Computed values

The reaction [C4H7O]* + MoO2Cl2 → Cl* + [C4H7O]MoO2Cl* at a full inhibitor layer of butanal (bound by butanal → C4H7O* + ½ H2; 3.8 per nm²) on bare Ru(0001) (1.57 nm² cell, gas at 10 Pa) was studied in transition-state theory on optB88-vdW//r2SCAN+rVV10 (remark: not checked against measurements; from a constrained structure, not a true saddle; with estimated vibrations), where its log10 of the forward rate per site in s⁻¹, ignoring the reverse reaction (400 °C) equals 4.2.
Within r2SCAN+rVV10, single Sb atom on suspended single-layer 1T-TiS2 with one V_S in the top face (remark: not checked against measurements) is found to have a barrier to pass through the sheet from where it lands (from above) of 3.09 eV and a barrier to pass through the sheet from where it lands (from below) of 2.31 eV.
Within DFT-HSE06, a Si dangling bond back-bonded to three Si atoms near the HfSiO4/Si(001) interface (0.6 Å into the Si from interface 1, the upper (001) face of Si against HfSiO4, total charge 0, reaction: Si• + H2O → Si-OH + H) (remark: one path at one site in one model; the released atom ends up bonded, not free; an end point may not be fully relaxed; the path dips below its end; the products have a lower arrangement; not checked against measurements) is found to have an energy of the final state relative to the neutral dangling bond alone and H2O in the gas of 0.22 eV.
a free pair of neutral manganese and rhenium atoms (lowest electronic state found, spin-unrestricted) was studied in scalar-relativistic LDA (remark: unlike r2SCAN's), where its net number of unpaired spins (0.45 Å apart) equals 0.00.
gaseous PF2Br⁻ (doublet, anion of: bromodifluorophosphine) was studied in ωB97X-D3(BJ), where its harmonic wavenumber (mode 1 of 6 in ascending order) equals 79 cm-1, its harmonic wavenumber (mode 2 of 6 in ascending order) equals 102 cm-1, its harmonic wavenumber (mode 3 of 6 in ascending order) equals 151 cm-1, its harmonic wavenumber (mode 4 of 6 in ascending order) equals 375 cm-1, its harmonic wavenumber (mode 5 of 6 in ascending order) equals 647 cm-1 and its harmonic wavenumber (mode 6 of 6 in ascending order) equals 816 cm-1.
The band of the rock of CH3 bonded to C (mixed with the C-C stretch of CH3 bonded to C; one mode per cell) at the reacting site after the step EtSH → SEt* + H* (EtSH dissociates at a bond to H) on uncovered (0001) face of cobalt (0.8 nm² cell) was studied in DFT-PBEsol (remark: such values missed their lab check in r2SCAN+rVV10; the product may have lower forms), where its harmonic wavenumber equals 936 cm-1.
A Hf atom (bonded to 4 Cl, and to O of the surface) of intact adsorbed HfCl4 on surface of dried amorphous SiO2, with exposed Si atoms under strain and 1.4 free OH per square nanometre (coverage 0.69 per nm²) was studied in r2SCAN on r2SCAN+rVV10 geometries (remark: one small patch, and a learned potential made the glass; the surface is metastable, as it has a lower form; at best metastable, as a reacted form is lower), where its Bader charge of Hf (ground state) equals 2.40 e, its Bader charge of Hf (with the core hole, counting its charge) equals 2.40 e and its adsorbate's gain of Bader electrons with the core hole (which overstates the charge transfer) equals 0.12.
Interstitial Ni in wurtzite GaN in P63mc (charge +1, spin 1/2, about Cs symmetry, nucleus: Ni with 3 N at 1.92 to 1.98 Å and 6 Ga at 2.31 to 2.46 Å, part of the defect and with the most spin) was studied in DFT-HSE06 (remark: transition-metal guests' couplings missed their lab check; much of the isotropic part may be the PAW potential's error; the orbital term is left out, and may be large), where its isotropic ⁶¹Ni hyperfine coupling a equals 64.4 MHz.